DFT results

With optB88-vdW//r2SCAN+rVV10, we obtain for the reaction N-H* + SiMe3Cl → N-SiMe3* + HCl (SiMe3Cl = chlorotrimethylsilane) on amorphous Si3N4 with 4.3 NH2 and 4.3 NH per nm² (1.16 nm² cell) (remark: not checked against measurements; its edge-sharing tetrahedra may be unusually reactive; one patch of a glass that a learned potential made; the slab has a lower form) a ΔE, separated reactants → separated products of 0.01 eV.

Calculations on the reaction Si-H + H2O → Si-OH + H2 of one molecule with one Si-H bond in non-crystalline SiC hydrogenated to 42 at.% H (cell formula Si₄₀C₄₄H₆₀) (lowest located in a site search for this bond type) with rev-vdW-DF2 on r2SCAN+rVV10 geometries (remark: the same calculation in r2SCAN+rVV10 missed its lab check on reaction energies; the glass is a bond-switching model) yield a final-state energy relative to the free reactant molecule and pristine glass (by-product in the gas phase, negative if exoergic) of -0.97 eV.

With HSE06 on r2SCAN geometries, we obtain for an O atom (bonded to 1 In, 1 Ga and 2 Zn; 3.49 Å from the defect) at interstitial H (charge -1; as a hydroxyl; nearest metals Ga at 2.4 Å, In at 2.5 Å, In at 2.8 Å, In at 3.2 Å and Zn at 3.3 Å) in amorphous InGaZnO4 (cooled at 3 K/ps) (remark: such values missed their lab check; a learned potential made the glass; it may ionize in a larger cell; metals trap two of the electrons, and in HSE06 such forms are almost never as stable as charge +1; includes a lasting rearrangement of the glass; the sign means little, as η is near 1) a NQCC C_Q for ¹⁷O of -3.11 MHz.

With r2SCAN with semicore states, we obtain for an O atom (bonded to 1 Ga and 3 Zn at 1.84 to 2.30 Å) in a-Ga-Zn-O (cation ratio Ga:Zn = 1:2) (melt-quench model no. 2, without defects) (remark: such values missed their lab check; a learned potential made the glass) a NQCC C_Q for ¹⁷O of -2.64 MHz.